1. Al(acac)(CH₃)₂/Mo(321), acac: acetylacetonate: detailed balance with unit sticking on optB88-vdW//rev-vdW-DF2 (remark: the same calculation in rev-vdW-DF2 missed its lab check on binding energies; some starts fell apart, so it may be short-lived) log10 of the desorption rate constant in s⁻¹ (200 °C) -16.6, log10 of the desorption rate constant in s⁻¹ (300 °C) -10.2, log10 of the desorption rate constant in s⁻¹ (400 °C) -5.7
2. Cl_ad on the Si/Ti-terminated (0001) facet of Ti₅Si₃: detailed balance with unit sticking on optB88-vdW//rev-vdW-DF2 (remark: the same calculation in rev-vdW-DF2 missed its lab check on binding energies; the program warned about an electronic state) log10 of the desorption rate constant in s⁻¹ (200 °C) -38.6, log10 of the desorption rate constant in s⁻¹ (300 °C) -29.3, log10 of the desorption rate constant in s⁻¹ (400 °C) -22.8
3. CO₂ on the mixed aluminum/nickel-terminated NiAl (110) surface: detailed balance with unit sticking on optB88-vdW//rev-vdW-DF2 (remark: the same calculation in rev-vdW-DF2 missed its lab check on binding energies) log10 of the desorption rate constant in s⁻¹ (200 °C) 8.6, log10 of the desorption rate constant in s⁻¹ (300 °C) 10.0, log10 of the desorption rate constant in s⁻¹ (400 °C) 10.9
4. Al(CH₃)₃/Ru(10-11) adsorption system: detailed balance with unit sticking on r2SCAN+rVV10//rev-vdW-DF2 (remark: the same calculation in rev-vdW-DF2 missed its lab check on binding energies; some starts fell apart, so it may be short-lived) log10 of the desorption rate constant in s⁻¹ (200 °C) -9.7, log10 of the desorption rate constant in s⁻¹ (300 °C) -4.9, log10 of the desorption rate constant in s⁻¹ (400 °C) -1.6